First-principles data

crystal; system; theory; remark; result
gas-phase ion-pair formation e⁻ + ZnEt(NiPr2) → Zn(NiPr2)⁻ + C2H5⁺ + e⁻; -; ωB97M-V//ωB97X-D3(BJ); not checked against measurements; thermochemical threshold energy at 0 K 9.71 eV
a-InGaZnO4 model prepared by cooling at 3 K/ps; "O atom (bonded to 2 In and 2 Zn; 3.83 Å from the defect) at interstitial H (charge -1; as a hydroxyl; nearest metals Ga at 2.4 Å, Ga at 2.4 Å, Zn at 2.5 Å, In at 3.1 Å and In at 3.2 Å)"; r2SCAN; "not checked against measurements; a learned potential made the glass; metals trap two of the electrons, and in HSE06 such forms are almost never as stable as charge +1; includes a lasting rearrangement of the glass; without the cell's charged background, about 0.2 eV higher per unit of positive charge; with the core hole its sign may differ"; "initial-state O 1s binding-energy shift (relative to its element's mean in the defect-free film) 0.30 eV; initial-state O 1s binding-energy shift (relative to the same atom without the defect) 0.00 eV"
ion-pair production in the gas phase (e + SiClBrI → SiClI⁺ + Br⁻ + e); -; ωB97M-V//ωB97X-D3(BJ); not checked against measurements; thermochemical threshold energy at 0 K 7.94 eV
I loss from SiI2* to give SiI* and I* on the Si-terminated (210) facet of TiSi (axis convention b < c < a); -; rev-vdW-DF2; "not checked against measurements; a bond is so stretched that an adsorbate may be little more than its pieces"; reaction energy (each species adsorbed separately) 0.13 eV
3C-SiC; substitutional B on the C site, q = -1; PBEsol; -; "distance from B to Si (the 4 nearest Si) 1.91 Å; stretching force constant between B and Si (the 4 nearest Si) 13.4 eV/Å²"
reaction Mo((CH3)3CNH)((CH3)3CN)(NH)* → Mo((CH3)3CNH2)((CH3)3CN)N* on Mo/N-terminated β-Mo2N(001); -; optB88-vdW//rev-vdW-DF2; the same calculation in rev-vdW-DF2 missed its lab check; activation barrier from the adsorbed reactant 2.07 eV
monoclinic (P21/c) Hf0.5Zr0.5O2 with Ce on 6.25% of the cation sites; clamped to the polar phase's (001) plane at -2% biaxial strain, in its own lowest orientation, one quasi-random Hf15Zr15Ce2O64 cell; PBEsol; not checked against measurements; energy relative to the polar Pca21 film -30.3 meV per formula unit
a-In–Ga–Zn–O with cation ratio In:Ga:Zn = 1:2:1; "Zn atom (bonded to 4 O; 3.11 Å from the defect) at an O vacancy holding one H (charge -1; as H on metal; the missing O was bonded to 3 In and 1 Ga; nearest metals Ga at 2.3 Å, In at 2.3 Å, In at 2.4 Å, In at 2.5 Å and Zn at 3.1 Å)"; r2SCAN; "such values missed their lab check; a learned potential made the glass; it may ionize in a larger cell; metals trap two of the electrons, and in HSE06 such forms are almost never as stable as charge +1; includes a lasting rearrangement of the glass"; "quadrupole coupling C_Q of ⁶⁷Zn 20.0 MHz; field-gradient asymmetry η 0.55"